Computed values

When Mn substituting for Al at the coincidence interface of RuAl(110) with O-terminated α-quartz SiO2(0001) (one solute atom per 1.26 nm², matched at 10:6 surface cells, rotated by 0°, SiO2 strained by 1.1% and -1%) is calculated with GGA-PBEsol (remark: the same calculation in r2SCAN missed its lab check; an idealized interface, with no sites tried inside the SiO2; the partner has distorted; the interface was relaxed in a higher electronic state; the conductor would break within itself first; the fracture surfaces are metastable; the bare oxygen-rich face may have a lower form), the Rice-Wang strengthening energy per solute atom (positive = strengthening, negative = embrittling), solute remaining on the RuAl surface is -0.33 eV.
We ran ωB97M-V/C-PCM//B3LYP-D4 on the aqueous cleavage of the Si-Si bond of SiF3-Si(SiH3)(GeH3)2 (a cluster model of SiGe) by F⁻ (3 further explicit waters, etchant at 1 mol/L, associative path) (remark: this method missed its lab check; in ωB97M-V/SMD it lies below a neighboring minimum, so is no barrier from that side) and found that its fourth transition-state free energy with respect to infinitely separated reactants (hydrogen transfer, 25 °C) is -8.4 kJ mol⁻¹.